First-principles data

transition-state theory on rev-vdW-DF2//r2SCAN+rVV10 gives the reaction MoO2Cl2 → MoO2Cl* + Cl* at a full inhibitor layer of benzaldehyde (bound by benzaldehyde → benzaldehyde*; 2.2 per nm²) on clean (100)-oriented TiN surface (1.78 nm² periodic slab, gas held at 10 Pa) (remark: not checked against measurements; from a constrained structure, not a true saddle; the inhibitors move aside, over an unknown barrier; with estimated vibrations) a log10 of the reactive sticking probability at 400 °C of 0.0.